According to SCAN, Cd4AsPAt2 (I-4) has an energy of mixing from Cd2PAt and Cd2AsAt in the I-42d structure of 0.954 meV/atom.